formula	case	theory	remark	theoretical gap of the cell at Γ (before the molecule comes) [eV]	theoretical gap of the cell at Γ (with the molecule beside it, before it reacts) [eV]
amorphous Zn2SiO4	reaction Zn-O + H2 → Zn-H + H-O of one molecule with one Zn-O bond, at one 3.4 Å bond picked for a low transition state, with the attacked Zn bonded to 3 O, and the leaving O to 1 Si and 1 Zn at angles of 107° and 120° to the bond	PBE0-D3(BJ) on r2SCAN+rVV10 geometries	a learned potential made the glass	4.72	4.82